excess W atom in non-crystalline W64B20N16, relaxed from the largest voids, site-averaged
functional: DFT-r2SCAN
remark: a learned potential made the glass
Bader charge of W (at the easiest hop's saddle): 0.80 e
Bader volume of W (at the easiest hop's saddle): 14.5 Å³
magnetic moment of W (at the easiest hop's saddle): 0 μB
distance from W to its nearest atom (at the easiest hop's saddle): 2.00 Å

fluorinated wurtzite ZnO(10-10), with 11.9 F per nm², F atom (bonded to Mo; one of 3 alike) of intact adsorbed MoF6, coverage 0.75 per nm²
functional: r2SCAN on r2SCAN+rVV10 geometries
remark: the surface is metastable, as it has a lower form; partly dissociated, with a bond stretched by over 18%; at best metastable, as a reacted form is lower; a bond of the surface opens
Bader charge of F (ground state): -0.55 e
range of the initial-state F 1s shifts over the like atoms (highest less lowest): 0.56 eV

the reaction SiCl2F* → SiCl2* + F* on Si/Ti-terminated Ti5Si3(0001)
functional: RPBE//rev-vdW-DF2
remark: the program warned about an electronic state; the barrier may be too low, as DFT didn't follow the whole path
activation barrier from the adsorbed reactant: 0.60 eV

β-Ga2O3 (C2/m) with S on 1.11% of the O sites (6.3×10²⁰ cm⁻³), periodic array of neutral dopants, site beside 3 Ga (1 of them tetrahedral), at the undoped r2SCAN lattice, no spin-orbit coupling
functional: LAK on r2SCAN geometries
remark: not checked against measurements
shift on doping of the lowest level into which the valence band edge splits: -0.034 eV
spectral weight of the lowest level into which the valence band edge splits: 71 %
shift on doping of the second-lowest level into which the valence band edge splits: 0.372 eV
spectral weight of the second-lowest level into which the valence band edge splits: 15 %

aqueous-phase scission of the zirconium–oxygen bond in Zr(OH)3-OZr(OH)3 (a molecular model for ZrO2) by H3PO4, 4 added explicit waters, c(etchant) = 1 mol/L, via initial addition of the new group to the metal
functional: LC-ωPBE-D3(BJ)/SMD//B3LYP-D4
remark: this method missed its lab check; in ωB97M-V/SMD it lies below a neighboring minimum, so is no barrier from that side; includes the metal's uptake of water; the metal may hold too few waters; forms with a further bridge, which can be much lower, were left out
Gibbs energy of the second transition state relative to the separated reactants (H transfer, 25 °C): -113.4 kJ/mol

Si on Hf's site near the interface of monoclinic HfO2(001) on amorphous SiO2, 0.4 Å into the monoclinic HfO2 from interface 2, at a site bonded to 7 O, Fermi level at the VBM of monoclinic HfO2, against Si and hcp Hf
functional: HISS
remark: one site in one model; a hybrid's energy for a metal is a doubtful reference; not checked against measurements
formation energy (charge +2): -0.69 eV
formation energy (charge 0): 2.96 eV

amorphous In-Zn oxide (In:Zn = 2:1), O atom (neighbours Zn at 2.05 Å (which has 4 O), In at 2.06 Å (4 O), In at 2.16 Å (6 O), In at 2.24 Å (5 O)), defect-free, quenched sample 1, 1 eV broadening, energy scale calibrated to ZnO's measured peak
functional: r2SCAN with half a core hole
remark: not checked against measurements; a learned potential made the glass
peak cross-section of the O K-edge absorption (1st of 3 peaks): 0.73 Mb
peak cross-section of the O K-edge absorption (2nd of 3 peaks): 0.94 Mb
peak cross-section of the O K-edge absorption (3rd of 3 peaks): 1.05 Mb

Si-site As near the boundary between SiO2 and polar-face 4H-SiC, 2.5 Å into the amorphous SiO2 from interface 2, the C face, (000-1), of 4H-SiC against SiO2, at a site bonded to 1 C + 3 O
functional: DFT-HSE06
remark: one site in one model; shallow levels aren't counted; its depth differs with its charge
stable charge with the Fermi level at the VBM of 4H-SiC: 1 e
stable charge with the Fermi level at the CBM of 4H-SiC: -1 e